DFT results

| formula | symmetry | method | result |
|---|---|---|---|
| Sn(SO$_3$)$_2$ | P2$_1$/c | DFT-r2SCAN | electron effective mass m* 0.82 mₑ |
| Mg$_{14}$NiZn | P-6m2 | DFT-r2SCAN | electron count per formula unit in the interstitial region 1.99 |
| Fr$_3$ZnF$_6$ | Fm-3m | DFT-HSE06 | maximum absolute local magnetic moment on Zn (atomic-sphere integration) 0.27 Bohr magnetons; maximum absolute local magnetic moment on F (atomic-sphere integration) 0.18 Bohr magnetons |
| K$_4$CuV$_5$O$_{15}$Cl | P4 | DFT-r2SCAN | net magnetic moment μ 0.0 μB/atom |
| CaAu$_2$Bi$_2$ | P2$_1$/m | r2SCAN+rVV10 | real part of the relative permittivity at 633 nm -0.42; imaginary part of the dielectric function at 633 nm 22 |
| C$_6$H$_4$N$_3$NaO$_3$S | P2$_1$/c | DFT-HSE06 | computed minimum direct band gap 4.34 eV; computed band-gap energy (incl. SOC) 4.34 eV |
| Ba$_2$YNbO$_6$ | C2/m | DFT-r2SCAN | nearest-neighbour Nb–O distance 2.00 Å; nearest-neighbour Y–O distance 2.24 Å; nearest-neighbour Ba–O distance 2.78 Å |
| ScTaAl$_2$ | P4/mmm | DFT-r2SCAN | DOS(E$_F$) 0.37 per eV per atom |